Calculated properties

| formula | space group | case | theory | remark | result |
|---|---|---|---|---|---|
| Au2 Li1 O4 P1 | I-4, tetragonal | - | vdW-DF3-opt1 | - | atomic volume 12.3 Å3/atom |
| FePt2 | I4/mmm | (101) surface, 13.2 Å film | MS1 | - | electronic DOS in a window of about ±0.2 eV centered on the Fermi energy 0.635 states/eV per atom; spin polarization P close to the Fermi level -26.36 %; maximum spin magnetic moment on a single atom 3.323 μ_B |
| Ba1 Hf1 O6 Sc2 | Pmc2_1, orthorhombic | - | r²SCAN+D3(BJ) | - | static dielectric constant 23.9 |
| Pd1 Zn3 | I4/mmm, tetragonal | neutral Zn-on-Pd antisite (Zn_{Pd}), supercell of 36 atoms | PBEsol | - | electronic DOS in a window of about ±0.4 eV centered on the Fermi energy 0.205 states/eV per atom |
| Sc4 Y1(110) | I4/mmm, tetragonal | 7.0-Å-thick slab | r2SCAN | - | surface formation energy 1.15 J/m² |
| Nb1 O8 Ta1 Y2 | Cm, monoclinic | vanadium-for-Ta substitution, substituted fraction x = 1/4 | PBEsol | doubtful: the cell isn't fully relaxed | substitution energy E_sub 2.33 eV |
| Al2 Ga3 P3 Sb2(11-20) | R3m, rhombohedral | 8.1-Å-thick slab | LDA | - | ionization potential (IP) 5.16 eV |
| Cd1 H3 I3 S1 | P1, triclinic | 2D sheet, 1 layer thick | GAM | - | CBM effective mass 0.42 m_0 |
| D03 Fe3Ga | - | Co-for-Fe substitution (Co_{Fe}) (next to 8 Fe), substituted fraction x = 1/24 | r²SCAN+rVV10 | - | electronic DOS in a window of about ±0.4 eV centered on the Fermi energy 0.742 states/eV per atom; spin polarization P close to the Fermi level -55.28 %; net spin magnetization integrated over the cell 60.2 μ_B; maximum spin magnetic moment on a single atom 2.720 μ_B |
| Ca2RhZn3 | R-3m | - | LDA | - | electronic DOS in a window of about ±0.4 eV centered on the Fermi energy 0.601 states/eV per atom |
| As1 Ga3 N1 P1 | P3m1, trigonal | neutral interstitial H (H_{i}), 48-atom supercell, referenced to the pure elements | r2SCAN | - | defect formation energy -0.21 eV |
| MoSi2-type Ti2Pd(101) | - | 5.9-Å-thick slab | r2SCAN | - | electronic DOS in a window of about ±0.2 eV centered on the Fermi energy 1.203 states/eV per atom |
| Al1 La2 Si1 | Pmc2_1, orthorhombic | Pb-for-Si substitution (Pb_{Si}), substituted fraction x = 1/8 | r2SCAN | - | a 4.196 Å; unit cell dimension b 6.180 Å; unit-cell edge length c 8.669 Å; ⟨dNN⟩ (dopant site, 2-fold coordination) 2.831 Å; relative change in mean atomic volume 1.836 % |
| SrMg9Ag2 | P6/mmm | Cu substituting for Ag, 1 in 12 | r2SCAN | - | electronic DOS in a window of about ±0.4 eV centered on the Fermi energy 0.390 states/eV per atom |
| Be17Zr2 | R-3m | - | WC | - | electronic DOS in a window of about ±0.4 eV centered on the Fermi energy 0.164 states/eV per atom |
| Co1 N2 Ti6 Zn5 | Imma, orthorhombic | distant pair | vdW-DF3-opt2 | - | electronic DOS in a window of about ±0.4 eV centered on the Fermi energy 0.775 states/eV per atom |